DFT results

compound; case; method; remark; net GPC (Ru, 100 °C) [atoms/nm²]
Ru(DMBD)(CO)3/O2/H2 ABC-type thermal ALD process for Ru on Ru(0001); doses: 10 Pa for 2 s then 100 Pa for 10 s then 100 Pa for 10 s, with 5 s purges, dmbd: 2,3-dimethylbutadiene; a mean-field microkinetic model on rev-vdW-DF2 (worse than guessing on published processes); "this model missed its lab check; the model has no sink for the precursor's carbon, so any that stays limits growth; no growth of Ru, with solid RuO2 favoured; that may be false, as this functional puts deposition too far uphill"; 0.00